Within HSE06 hybrid DFT, a neutral Tc interstitial in Cl<sub>3</sub>KTc (Cc) (40-atom cell) is found to have a theoretical widest gap near the Fermi level of 1.576 eV, a theoretical gap between filled and empty levels of 1.576 eV, a net spin moment of the cell of 1 μB and a largest spin moment on one atom of 1.091 μB. Within DFT-LDA, a neutral Sn vacancy (site 3 of 3) in Pb4Sn3S4Se3 (Cm) (42-atom cell) (remark: doubtful: the cells may differ in a second way, such as a distortion that only some of them made, so their differences needn't come from the stated change) is found to have a theoretical widest gap near the Fermi level of 0.313 eV and a theoretical gap between filled and empty levels of 0.313 eV. Within SOGGA, Cu<sub>3</sub>Ni(11-20) (R-3m) (6.2 Å film) (remark: doubtful: it includes the strain energy of another functional's geometry) is found to have a surface energy of 2.28 J/m². HgTe<sub>3</sub>Zn<sub>2</sub>(0 1 0) (Cc) (13.2 Å film) was studied in HSE06 hybrid DFT, where its surface energy equals 0.20 J/m². Within TM, Pb substituting for Al in Ti2AlC MAX phase (P63/mmc) (5.56% Pb) is found to have a density of states within about 0.4 eV of the Fermi level of 0.392 states/eV per atom. Within GGA-PBEsol, CCrGaTa (P-3m1) (remark: without LO-TO splitting) is found to have a highest zone-center phonon frequency of 712 cm⁻¹. Within MACE-MPA-0 (machine-learned potential), V6Mo2Mn (C2/m) is found to have a bulk modulus of 217 GPa. Cr<sub>2</sub>La<sub>3</sub>N<sub>6</sub> (I4/mmm) was studied in GGA-PBEsol (remark: doubtful), where its net magnetic moment equals 0.00 μB per atom. Within GGA-PBEsol, Pd4Cd4Bi (C2/m) is found to have a density of states within about 0.4 eV of the Fermi level of 0.377 states/eV per atom. The (11-20) surface of MgPb4S2Se3 (R3m) (8.3 Å film) was studied in r2SCAN meta-GGA (remark: doubtful: the cells may differ in a second way, such as a distortion that only some of them made, so their differences needn't come from the stated change), where its surface energy equals 0.27 J/m². An isolated sheet of IrS<sub>4</sub>Sn (C2/m) (2 layers) was studied in HSE12, where its theoretical band gap equals 0.00 eV. Ni substituting for Ir in a sheet of IrSF (1 in 12) was studied in r2SCAN meta-GGA, where its lattice constant a equals 3.344 Å, its height between the outermost atoms equals 2.362 Å, its mean distance from the doped site to its 6 nearest neighbours equals 2.221 Å and its change in area per atom equals -0.445 %. Within SOGGA, CuPd<sub>2</sub>Sn<sub>4</sub>(0001) (R-3m) (9.0 Å film) (remark: doubtful: it includes the strain energy of another functional's geometry) is found to have a surface energy of 0.94 J/m². Al substituting for In in Mg6In2N (P4/mmm) (1 in 8) was studied in HSE06 hybrid DFT (remark: doubtful: it includes the strain energy of another functional's geometry), where its substitution energy equals 0.43 eV. Co<sub>4</sub>Cu(10-11) (R-3m) (8.5 Å film) was studied in r2SCAN meta-GGA, where its surface energy equals 2.45 J/m². Within HISS, EuGe<sub>3</sub>Pd(1 0 0) (I4mm) (8.9 Å film) (remark: doubtful) is found to have a spin polarisation near the Fermi level of 3.84 %. Within r²SCAN+D3(BJ), Pd<sub>5</sub>SeSnTe (Cmmm) is found to have a density of states within about 0.4 eV of the Fermi level of 0.415 states/eV per atom and an energy of mixing from Pd5SnTe2 and Pd5SnSe2 in the I4/mmm structure of 0.476 meV/atom. Co<sub>2</sub>O<sub>7</sub>P<sub>2</sub>(0 1 0) (P2<sub>1</sub>/c) (9.7 Å film) was studied in r2SCAN meta-GGA (remark: not the ground state), where its ionization potential equals 6.27 eV. Ge at the As position (site 7 of 7) in As<sub>7</sub>Ga<sub>2</sub>In<sub>5</sub> (P1) (1 in 14) was studied in r2SCAN meta-GGA, where its lattice constant a equals 4.217 Å, its lattice constant b equals 7.317 Å, its lattice constant c equals 12.76 Å, its mean distance from the doped site to its 4 nearest neighbours equals 2.543 Å and its change in volume per atom equals 0.080 %. A neutral Cl monovacancy (site 2 of 2) in BrCl<sub>2</sub>IMn<sub>2</sub> (Cm) (24-atom cell, from the pure elements) was studied in rVV10, where its formation energy equals 3.44 eV. Within r²SCAN+rVV10, Fe<sub>2</sub>La<sub>2</sub>NP<sub>2</sub>(1 1 0) (C2/m) (3.5 Å film) (remark: doubtful: it includes the strain energy of another functional's geometry) is found to have a surface energy of 1.45 J/m². Al<sub>4</sub>GeRh(1 1 0) (I4<sub>1</sub>/amd) (8.4 Å film) was studied in r2SCAN meta-GGA, where its work function equals 4.33 eV. Within DFT-LDA, the (11-20) surface of 4H-Ag (P63/mmc) (5.7 Å film) (remark: doubtful) is found to have a density of states within about 0.2 eV of the Fermi level of 0.445 states/eV per atom. The (10-11) surface of Au3Sb2 (P-3m1) (9.5 Å film) was studied in SCAN+rVV10, where its work function equals 4.51 eV. Within SevenNet-0 (machine-learned potential), the (110) surface of WPd8 (I4/mmm) (17.4 Å film) is found to have a surface energy of 1.26 J/m². Within r2SCAN meta-GGA, the (100) surface of InGa3N4 (I-42m) (11.6 Å film) is found to have a surface energy of 2.35 J/m². Within r2SCAN meta-GGA, Ca<sub>6</sub>OSn<sub>2</sub> (P-3m1) is found to have a lattice constant a of 6.936 Å and a lattice constant c of 5.694 Å. Within r²SCAN-L, BiP<sub>5</sub>Rh<sub>9</sub> (P2) (far pair) is found to have a density of states within about 0.4 eV of the Fermi level of 0.426 states/eV per atom. Within r2SCAN meta-GGA, NbNi(1 1 0) (P4/mmm) (9.6 Å film) is found to have a density of states within about 0.2 eV of the Fermi level of 0.987 states/eV per atom. A neutral N interstitial defect in Ba<sub>2</sub>Ge<sub>3</sub>Mg<sub>6</sub> (P31m) (33-atom cell, from the pure elements) was studied in HSE06 hybrid DFT (remark: doubtful: it includes the strain energy of another functional's geometry), where its formation energy equals -0.86 eV. Within vdW-DF-cx, Cl<sub>6</sub>Cs<sub>2</sub>Mn (Fm-3m) is found to have a theoretical widest gap near the Fermi level of 1.341 eV and a theoretical gap between filled and empty levels of 1.341 eV. Within GGA-PBEsol, La2AgIr3Ge4 (C222) is found to have a density of states within about 0.4 eV of the Fermi level of 0.598 states/eV per atom.